Calculated properties

Calculations on CrAgCs2I6 (space group #225) with r²SCAN+U+rVV10 yield a density of states effective mass for electrons of 0.69 mₑ, an effective density of states at the conduction band edge at room temperature of 1.4e+19 cm^-3, a splitting between the lowest CB and the next like-spin CB of 0.52 eV, an effective mass of holes of 1.1 mₑ, a density-of-states mass m_d* for holes of 4.1 mₑ and a VB effective density of states at room temperature of 2e+20 cm^-3.